Calculated properties

KLiNpBr5 (C2/c) by r2SCAN+U → electrons per atom (filled shells, K 3p) 6.0, band centre from the valence band top (filled shells, K 3p) -13.24 eV, electrons per atom (filled shells, Np 6d) 1.7, electrons per atom (filled shells, Np 5f) 4.2, band centre from the valence band top (filled shells, Np 5f) -0.43 eV, electrons per atom (filled shells, Br 4p) 5.5
AcSnF7 (P21, monoclinic) by r2SCAN shifted to the HSE06 gap → refractive index at long wavelengths 1.44, electronic permittivity 2.07, refractive index at 589 nm 1.45, birefringence at long wavelengths 0.008, birefringence at 589 nm 0.008, Abbe number 90
LaAg6Zn2 (P4/mmm, tetragonal) by r²SCAN → electrons per atom (filled shells, La 5d) 2.5, band centre from the Fermi level (filled shells, La 5d) -1.98 eV, electrons per atom (filled shells, La 4f) 0.1, band centre from the Fermi level (filled shells, La 4f) -1.60 eV, electrons per atom (filled shells, Ag 4d) 9.9, band centre from the Fermi level (filled shells, Ag 4d) -4.85 eV
C10H22CoN4O16P4 (P-1, triclinic) by HSE → computed band gap 5.08 eV